Calculated properties

the overall reaction Mo(PF3)6(g) + 2 N2O(g) → Mo(s) + 2 POF3(g) + 4 PF3(g) + 2 N2(g) was studied in optB88-vdW//rev-vdW-DF2 (remark: this method missed its lab check, putting depositions too far uphill), where its electronic reaction energy equals -3.10 eV, its reaction free energy with each gas at 1 bar (200 °C) equals -7.38 eV, its reaction free energy with each gas at 1 bar (300 °C) equals -8.18 eV and its reaction free energy with each gas at 1 bar (400 °C) equals -8.97 eV.

the reaction NH2OH + GeH3(GeH3) → GeH3(ONH2) + GeH4 in aqueous solution (undissociated molecules at 1 mol/L in pure water, no explicit solvent) was studied in DLPNO-CCSD(T)/CBS//B3LYP-D4 plus ωB97M-V/SMD solvation (remark: checked against only a few measurements), where its Gibbs energy of reaction at 25 °C equals 15.1 kJ/mol.

Within rev-vdW-DF2, an ordered monolayer of the amine C4H11N (R-NH2 → RNH2*, R = butyl) on pristine TiC(100) (5.36 molecules per nm², 1 per cell) is found to have a number of gauche bonds in the tails of 0 per cell, a mean number of bonds to the surface of 1 per molecule and a bond length from the molecule's N to the surface's Ti of 2.36 Å.

Within HSE06 (partly with r2SCAN force constants) + T-matrix and Boltzmann transport, a N-for-O substitution in monoclinic HfO2 [P2_1/c] (threefold O site, charge +4, 1 unpaired electron, N relaxed off the site, like an interstitial beside a vacancy, no free-carrier scattering, 1e20 defects/cm³, 300 K, relaxation-time approximation) (remark: the same calculation in r2SCAN missed its lab check on dopants that give free carriers; the defect's scattering is probably a little low; leaves out scattering by the defect's spin or reorientation; the host's anharmonic force constants fit less well than usual) is found to have a phonon frequency (below which 50% of the heat is carried) of 2.0 THz and a phonon mean free path (below which 50% of the heat is carried) of 38 nm.

SiCl4* ⟶ SiCl3* + Cl* on a 5.2 nm⁻² Cl-precovered, Si-terminated NiSi2(111) surface (1.15 nm² cell) was studied in harmonic transition-state theory on r2SCAN+rVV10//rev-vdW-DF2 (remark: the same calculation in rev-vdW-DF2 missed its lab check on clean surfaces' barriers), where its log10 of the forward rate constant in s⁻¹ (200 °C) equals -2.1, its log10 of the forward rate constant in s⁻¹ (300 °C) equals 0.5, its log10 of the forward rate constant in s⁻¹ (400 °C) equals 2.3, its log10 of the backward rate constant in s⁻¹ (300 °C, per site at unit coverages) equals -1.9 and its log10 of the reaction probability per collision from the gas (300 °C, if the layer doesn't block it) equals -11.1.

Within r2SCAN with HSE06 band edges + a polaron self-interaction correction, a Gd-for-Sc substitution in ordered Sc0.125Al0.875N [Cm] (an ordered alloy) is found to have a zero phonon line (electron capture at charge +1) of 4.46 eV, a relaxation energy (electron capture at charge +1) of 0.71 eV, a mean phonon energy (electron capture at charge +1) of 69 meV, a lower bound on the Huang Rhys factor (electron capture at charge +1) of 10.3, a classical barrier to nonradiative capture (electron capture at charge +1) of 4.92 eV and an emission width at 300 K (electron capture at charge +1) of 0.56 eV.

Within DD-PBE0, amorphous In2O3 (in cells of 150 atoms) (remark: a learned potential made the glass; larger cells give narrower gaps) is found to have a calculated gap with tail states of 2.44 eV.

Within r²SCAN, N at the Mo(110)/β-Si3N4(0001) coincidence interface (one solute atom per 1.05 nm², matched at 15:2 surface cells, rotated by 19.5°, Si3N4 strained by 3.6% and 1.5%) (remark: not checked against measurements; an idealized interface, with no sites tried inside the Si3N4; the fracture surfaces are metastable; may not be fully relaxed; the parted face has a broken bond, near which the guest sits; includes a transfer of charge that parted faces wouldn't have) is found to have a free-surface segregation energy from an interstitial site in bulk Mo (negative if bound) (solute on the Si3N4 fracture surface) of -0.90 eV.

Within r2SCAN with semicore states, an O atom (bonded to 2 In and 2 Ga at 1.85 to 2.21 Å) in amorphous In-Ga mixed oxide with a molar In-to-Ga ratio of 1:2 (defect-free, quenched sample 5) (remark: such values missed their lab check; a learned potential made the glass) is found to have a quadrupole coupling C_Q of ¹⁷O of -2.04 MHz.

Within PBEsol with a finer k-mesh on r2SCAN+rVV10 geometries, a short-circuited metal-insulator-metal stack (metal: Ni(111), insulator: wurtzite Al0.75Y0.25N(0001)) (8 cation planes thick, ordered alloy with zigzag chains of the rarer cation, fcc Ni strained to fit the film, abrupt single-domain model) (remark: the same calculation in r2SCAN+rVV10 missed its lab check; includes any change in the interface's bonding) is found to have a change in the electron barrier on polarization switching (pointing away from the electrode minus toward it) of -0.38 eV.

An O atom (bonded to H and C; donating an H bond to O) of intact adsorbed EtCOOH on hydroxylated anatase TiO2(001), with 4.7 terminal OH per nm² (coverage 0.78 per nm²) was studied in PBEsol ΔSCF on r2SCAN+rVV10 geometries (remark: the real surface's full reconstruction is left out), where its core-level O 1s binding energy (from the vacuum level of the adsorbate-free surface, calibrated to one measured line) equals 538.43 eV and its core-level O 1s binding-energy shift (relative to the substrate's own line) equals 2.74 eV.

Within HSE06, an O vacancy near the interface of HfSiO4 on Si(001) (7.4 Å into the amorphous HfSiO4 from interface 2, the lower (001) face of Si against HfSiO4, at a site bonded to 1 Hf + 1 Si) (remark: one site in one model; not converged with the cell's size; a lower structure may be missing; this method missed its lab check) is found to have an effective correlation energy U (charge +1) of -0.50 eV.

A Sb-for-Cd substitution in zinc-blende CdTe [F-43m] was studied in DD-RSH-CAM (remark: a lower state may be missing; a charge may not be stable; a further charge may be stable), where its lowest stable charge equals -1 e.

F migration toward the Si/Ti-terminated (0001) face of Ti5Si3 from just beneath it (2.1 F atoms/nm², from its most stable site 2.15 to 4.3 Å deep to that up to 2.15 Å deep) was studied in r2SCAN+rVV10 + harmonic transition-state theory on rescaled rev-vdW-DF2 geometries and vibrations (remark: not checked against measurements; the slab may have a lower magnetic state), where its log10 of the rate constant in s⁻¹ (200 °C) equals -9.3, its log10 of the rate constant in s⁻¹ (300 °C) equals -5.5 and its log10 of the rate constant in s⁻¹ (400 °C) equals -2.8.

Within HISS, a C-for-La substitution in hexagonal La2O3 (net spin 1 μB at charge -2 and 2 μB at charge -3, in a metastable form at charge -3) (remark: it has rearranged away from the named sites; one charge is never the lowest (negative U); the same atoms are lower as another defect) is found to have a mass-weighted displacement ΔQ between the charge states (-2/-3) of 3.34 amu^½ Å and a largest displacement of an atom between the charge states (-2/-3) of 0.34 Å.

Within r2SCAN+rVV10, the reaction Sr* + 2 F* + 2 HBr(g) → Sr vacancy + SrBr2(g) + 2 HF(g) at a top Sr atom (originally bonded to 7 F) on SrF2(111) slab (1.29 nm² cell) (remark: this method missed its lab check on which materials etch) is found to have an overall reaction energy per atom removed of 5.98 eV.

An O atom (bonded to 2 In and 1 Ga at 1.81 to 2.14 Å) in amorphous In-Ga mixed oxide with a molar In-to-Ga ratio of 3:1 (defect-free, quenched sample 7) was studied in r2SCAN with semicore states (remark: such values missed their lab check; a learned potential made the glass), where its quadrupole coupling C_Q of ¹⁷O equals 4.51 MHz.

Within HSE06, an O dangling bond (backed by one Si) with added F near the interface of SiO2 on Si(001) (model 2) (3.8 Å into the amorphous SiO2 from interface 2) (remark: one site in one model) is found to have a net spin moment (charge state 0) of 0.00 μB, a length of the F atom's shortest bond, to O (charge state 0) of 1.417 Å and an intrinsic atomic orbital (IAO) charge of the F atom (charge state 0) of -0.13 e.

Within r2SCAN with a full core hole, an O atom (neighbours Ga at 1.81 Å (which has 4 O), Ga at 1.92 Å (6 O), Ga at 1.94 Å (5 O)) in amorphous multicomponent oxide with In, Ga and Zn cations in a mole ratio of 1:4:1 (defect-free, quenched sample 4, 1 eV broadening, energy scale calibrated to ZnO's measured peak) (remark: such values missed their lab check; a learned potential made the glass) is found to have an onset of the O K-edge absorption (where the cross-section reaches 0.25 Mb) of 532.89 eV, a centroid of the O K-edge absorption (over 528 to 548 eV) of 539.03 eV, a peak energy of the O K-edge absorption (1st of 3 peaks) of 534.9 eV, a peak energy of the O K-edge absorption (2nd of 3 peaks) of 537.5 eV and a peak energy of the O K-edge absorption (3rd of 3 peaks) of 541.7 eV.

Within r2SCAN+rVV10//rev-vdW-DF2, the reaction NiCp(NO)* → Ni(cyclo[CCHCHCHCH])(NO)* + H* on Ni-terminated δ-Ni2Si(100) (axes b < a < c) precovered with 5.7 CH3 per nm² (1.05 nm² cell) (remark: the same calculation in rev-vdW-DF2 missed its lab check on clean surfaces' barriers; the layer rearranges into a higher form than its reference, and a lower one may exist; it binds differently on the clean surface) is found to have an energy of the transition state less that on the clean surface, both relative to the gas of 1.92 eV.

Within r²SCAN, an Ir atom inserted into amorphous Y2Si2O7 (charge 0, mean over cells) (remark: a learned potential made the glass) is found to have a Bader charge of Ir (at the transition state of migration) of -0.09 e, a net spin moment (at the transition state of migration) of 1 μB, a distance from Ir to its nearest atom (at the transition state of migration) of 2.04 Å and a strain energy of the glass (at the transition state of migration) of 2.31 eV.

a substrate-free Hf0.5Zr0.5O2 film with a thickness of 6 cation layers, cut parallel to the (100) plane of the polar Pca21 crystal (polar axis c, Hf and Zr in alternate planes, 1×2 cell, bare, doped with 1 Ca for Hf and 1 O vacancy per 51 Å² cell, dopants in the middle layers) was studied in r2SCAN+rVV10 (remark: not checked against measurements; the doped film is only metastable; includes a rearrangement of a face; its sign can depend on which middle layer the dopants took), where its change on doping in the vacuum-level step (face with the higher vacuum level before doping minus face with the lower vacuum level before doping) equals -0.22 eV.

Within r2SCAN+rVV10, a 6-atom Al cluster on TiN(111) terminated by a complete F layer at the positions of the next N layer (unreacted with the surface) (remark: this method missed its lab check; rests on an intact structure that is metastable against reacting with the surface; an idealized termination) is found to have an energy of the heaped or upright form less the flat-lying form of -0.75 eV.

Within HSE06, a Sr-for-Hf substitution neighboring a W-for-Hf substitution in ordered Hf0.5Zr0.5O2 [Pc] (polar orthorhombic phase, Hf and Zr in alternate (001) planes, charge -2, spin 1, about C1 symmetry, nucleus: Zr with 7 O at 2.04 to 2.25 Å, 3.43 Å from the atom with the most spin) (remark: hardly checked against measurements for such a metal; the isotropic part is numerically unsure by about 3 MHz; the isotropic part lacks core polarization) is found to have an isotropic ⁹¹Zr hyperfine coupling a of -5.90 MHz.